Simulation summary

γ-nitrogen (N) by DFT-r2SCAN (remark: doubtful: it includes the strain energy of another functional's geometry) -> relative total energy (P63/mmc phase taken as zero) -9.14 meV per atom
AsCaCu in I41md by SCAN (remark: doubtful: it includes the strain energy of another functional's geometry) -> relative total energy (P63/mmc phase taken as zero) 63.92 meV per atom
PdTe in Fm-3m by WC (remark: doubtful: it includes the strain energy of another functional's geometry) -> relative total energy (P63/mmc phase taken as zero) 88.67 meV per atom
CaH2 in P42/mnm by B3PW91 (remark: doubtful: it includes the strain energy of another functional's geometry) -> relative total energy (P63/mmc phase taken as zero) 34.25 meV per atom
Co3Si in Pmmn by PET-OMat-S (machine-learned potential) -> relative total energy (P63/mmc phase taken as zero) -14.42 meV per atom
rock-salt HfN in Fm-3m by DFT-PBEsol (remark: doubtful) -> relative total energy (P63/mmc phase taken as zero) -34.52 meV per atom
O2Ti in I41/amd by SevenNet-0+D3(BJ) (machine-learned potential) -> relative total energy (P63/mmc phase taken as zero) 1.01 meV per atom
MoN in F-43m by WC (remark: doubtful: it includes the strain energy of another functional's geometry) -> relative total energy (P63/mmc phase taken as zero) 387.4 meV per atom
BaSn in P4/mmm by PET-OMat-S (machine-learned potential) -> relative total energy (P63/mmc phase taken as zero) -19.47 meV per atom
CuSr in Pm-3m by DFT (LDA) (remark: doubtful: it includes the strain energy of another functional's geometry) -> relative total energy (P63/mmc phase taken as zero) 164.1 meV per atom
AlMg2Zn in P4mm by r2SCAN+D4 (remark: doubtful: it includes the strain energy of another functional's geometry) -> relative total energy (P63/mmc phase taken as zero) -18.67 meV per atom
wurtzite HgSe in P63mc by DFT-r2SCAN -> relative total energy (P63/mmc phase taken as zero) -101.7 meV per atom